When a pair made of gold on a lattice site and the fluorine interstitial in Si (charge -1, spin 1/2, about Cs symmetry, nucleus: Si with 4 Si at 2.34 to 2.36 Å, 7.75 Å from the atom with the most spin, mean of 2 alike) is calculated with r²SCAN on HSE06 geometries (remark: sensitive to the k-mesh; the isotropic part lacks core polarization), the ²⁹Si isotropic hyperfine coupling constant is -14.9 MHz and the anisotropic ²⁹Si hyperfine constant b (A∥ = a + 2b) is -2.08 MHz.

When a carbon–silicon divacancy in 4H-SiC (4H polytype, charge +1, spin 3/2, on the hexagonal site of C and the hexagonal site of Si, about C3v symmetry, nucleus: Si with 3 C at 1.86 to 1.87 Å, 3.27 Å from the atom with the most spin, mean of 3 alike) is calculated with HSE06 (remark: a state with opposed spins is lower; not HSE06's ground state; the isotropic part lacks core polarization), the ²⁹Si isotropic hyperfine coupling constant is -1.15 MHz and the anisotropic ²⁹Si hyperfine constant b (A∥ = a + 2b) is -0.37 MHz.

We ran r²SCAN on HSE06 geometries on a pair made of magnesium replacing silicon and a nitrogen-site vacancy in beta-Si₃N₄ (charge 0, spin 1/2, on the N site with 3 Si at a mean 1.73 Å, about Cs symmetry, nucleus: Si with 3 N at 1.69 Å, with the most spin) (remark: this charge is never the stable one; the isotropic part lacks core polarization) and found that its ²⁹Si isotropic hyperfine coupling constant is -169 MHz and its anisotropic ²⁹Si hyperfine constant b (A∥ = a + 2b) is -20.6 MHz.

We ran DD-PBE0 on HSE06 geometries on rhenium replacing silicon in low quartz (SiO₂) (charge -1, spin 2, about C2 symmetry, nucleus: Si with 4 O at 1.57 to 1.63 Å, 3.31 Å from the atom with the most spin, mean of 2 alike) (remark: the ground state is unsure; the isotropic part lacks core polarization) and found that its ²⁹Si isotropic hyperfine coupling constant is -7.03 MHz and its anisotropic ²⁹Si hyperfine constant b (A∥ = a + 2b) is -0.67 MHz.